Computed values

| Formula | System | Method | Remark | Harmonic average of the effective mass of holes over crystal directions [m₀] |
|---|---|---|---|---|
| α-SrAl2O4 | ε_biax = -1% in the (100) plane | r2SCAN meta-GGA | doubtful | 5.281 |